{"compound": "TiSiO4", "space_group": "Cmmm", "method": "rigid-ion Morse (force field)", "remark": "without LO-TO splitting", "highest-frequency Γ mode without LO–TO splitting [cm⁻¹]": 953}